First-principles data

CdSn2S3 [Imm2, orthorhombic], neutral S vacancy (4-fold site), 30-atom cell, from the pure elements
functional: rVV10
formation energy: 2.25 eV

Tl2Sn2S3 [C2/c, monoclinic], neutral Sn antisite on the Tl site, 28-atom cell, from the pure elements
functional: MACE-MPA-0 (machine-learned potential)
formation energy: 0.09 eV

Ga3Al4P4As3 [R3m, rhombohedral], neutral Ga vacancy (site 3 of 3), 42-atom cell, from the pure elements
functional: DFT-PBEsol
remark: doubtful
formation energy: 3.41 eV

Cd3SeTe2 [P2, monoclinic], neutral Te vacancy (site 3 of 3), 24-atom cell, from the pure elements
functional: hybrid DFT (HSE06)
formation energy: 2.73 eV